DFT results

- Zr_Hf at the (-111) twin boundary in monoclinic HfO$_2$, q = 0, boundary area per solute 1.32 nm²: DD-PBE0 (remark: not checked against measurements) ΔE$_{seg}$ for the lowest-energy segregation site, bulk HfO$_2$ substitutional reference (negative = attractive) -0.10 eV